Calculated properties

γ-Mg₂GeO₄, Sn incorporated on the Ge sublattice, 1/8 substitution by vdW-DF3-opt1 (remark: doubtful: it includes the strain energy of another functional's geometry) -> substitution energy E_sub 0.60 eV
D019 WIr₃, Ti incorporated on the Ir sublattice, 1/18 substitution by vdW-DF3-opt1 (remark: doubtful: it includes the strain energy of another functional's geometry) -> substitution energy E_sub -0.55 eV
Zr5Al2Sb in Fmmm, Sn substituting for Sb, 1 in 4 by DFT-PBEsol -> substitution energy E_sub 0.65 eV
Ta3AlC2 in P63/mmc, Zr substituting for Ta (3-fold site), 1 in 24 by DFT-HSE06 -> substitution energy E_sub -0.25 eV
Zr₅Ge₃N in P6₃/mcm, C incorporated on the N sublattice, 1/4 substitution by SG4 (remark: doubtful: it includes the strain energy of another functional's geometry) -> substitution energy E_sub 1.99 eV
Cs2MoOBr5 in I4mm, N substituting for O, 1 in 4 by DFT-r2SCAN -> substitution energy E_sub 3.28 eV
LiO₈ in P-1, Mg incorporated on the Li sublattice, 1/4 substitution by rVV10 (remark: doubtful: a missing or small moment may come from starting with too little spin, or none) -> substitution energy E_sub -1.04 eV
Hg₂SiS₄ in I-4, Bi incorporated on the Hg sublattice (site 2 of 2), 1/10 substitution by PET-OMAD-S (machine-learned potential) -> substitution energy E_sub 0.40 eV
alpha-Sn in Fd-3m, Na substituting for Sn, 1 in 32 by DFT-PBEsol -> substitution energy E_sub 1.38 eV
CaZrV₂O₈ in I-4m2, Hf incorporated on the vanadium sublattice (site 1 of 2), 1/6 substitution by DFT-PBEsol -> substitution energy E_sub 1.20 eV
Ga₇AlN₅P₃ in P3m1, O incorporated on the N sublattice (site 5 of 5), 1/15 substitution by DFT-PBEsol -> substitution energy E_sub -1.26 eV
TiMo₂Ge₆ in C222, As incorporated on the Ge sublattice (next to 5 Ge, 2 Mo and 3 Ti), 1/24 substitution by vdW-DF2 (remark: doubtful: it includes the strain energy of another functional's geometry) -> substitution energy E_sub 0.26 eV
Pt₈In₂P in Cmmm, Ga incorporated on the In sublattice, 1/6 substitution by DFT-HSE06 (remark: doubtful: it includes the strain energy of another functional's geometry) -> substitution energy E_sub -0.06 eV
Ni₂AuSe₃ in P-3m1, In incorporated on the Au sublattice, 1/6 substitution by DFT (LDA) (remark: doubtful: it includes the strain energy of another functional's geometry) -> substitution energy E_sub -1.28 eV
Ga₈PAs₇ in R3, Al incorporated on the Ga sublattice (site 2 of 4), 1/16 substitution by DFT (LDA) -> substitution energy E_sub -0.28 eV
M'-type YTaO₄, Na incorporated on the Y sublattice, 1/4 substitution by DFT-HSE06 (remark: doubtful: it includes the strain energy of another functional's geometry) -> substitution energy E_sub 10.79 eV
Tl₂PdFBr₃ in Amm2, I incorporated on the Br sublattice (site 1 of 2), 1/12 substitution by DFT (LDA) (remark: doubtful: it includes the strain energy of another functional's geometry) -> substitution energy E_sub 0.35 eV
La3Pd2CuAl3 in P31m, Zr substituting for La, 1 in 9 by DFT-HSE06 (remark: doubtful: it includes the strain energy of another functional's geometry) -> substitution energy E_sub 0.67 eV
Ge₃Si₂ in Imm2, P incorporated on the Si sublattice (site 2 of 4), 1/20 substitution by DFT-r2SCAN -> substitution energy E_sub 0.66 eV
ZrNbO4F in P2221, S substituting for O (next to 1 Nb), 1 in 16 by DFT-PBEsol -> substitution energy E_sub 3.48 eV
rhombohedral perovskite LaAlO₃, Ta incorporated on the La sublattice, 1/8 substitution by DFT (LDA) (remark: doubtful: it includes the strain energy of another functional's geometry) -> substitution energy E_sub 7.67 eV
Ba₆IrPt₂ in R-3, La incorporated on the Ba sublattice, 1/24 substitution by DFT-r2SCAN -> substitution energy E_sub -0.51 eV
SnPt₃S₅Te₃ in P1, Se incorporated on the Te sublattice (site 3 of 3), 1/6 substitution by MACE-MPA-0 (machine-learned potential) (remark: doubtful: it includes the strain energy of another functional's geometry) -> substitution energy E_sub -0.02 eV
InSnSb in P3m1, Mg substituting for In, 1 in 9 by DFT-PBEsol (remark: doubtful) -> substitution energy E_sub -0.27 eV
La₂AgCu₃As₄ in C222, Ge incorporated on the As sublattice (site 2 of 3), 1/12 substitution by r2SCAN+SOC (remark: doubtful: it includes the strain energy of another functional's geometry) -> substitution energy E_sub 0.36 eV
BaAgSbSe₃ in P2₁/m, Mg incorporated on the Sb sublattice, 1/4 substitution by DFT-r2SCAN -> substitution energy E_sub -2.04 eV
La₄Te₃S in R-3m, Y incorporated on the La sublattice (next to 6 Te), 1/16 substitution by SevenNet-0 (machine-learned potential) -> substitution energy E_sub 0.51 eV
HfPt₉Sn₂ in P4/mmm, Cu incorporated on the Pt sublattice (site 3 of 4), 1/36 substitution by DFT-r2SCAN -> substitution energy E_sub 0.31 eV
ζ′-Au₅Sn, Ca incorporated on the Sn sublattice, 1/4 substitution by DFT-r2SCAN (remark: doubtful) -> substitution energy E_sub -2.07 eV
V₂Pt₃ in I4/mmm, Ir incorporated on the Pt sublattice (next to 8 Pt and 4 V), 1/15 substitution by DFT-HSE06 -> substitution energy E_sub 0.22 eV
Nb3Se4 in P63/m, Br substituting for Se (6-fold site), 1 in 24 by r2SCAN+SOC (remark: doubtful: it includes the strain energy of another functional's geometry) -> substitution energy E_sub 0.90 eV
Sn4Ge2S3Te3 in Pm, Sb substituting for Te (next to 6 Sn), 1 in 6 by DFT-PBEsol -> substitution energy E_sub 0.61 eV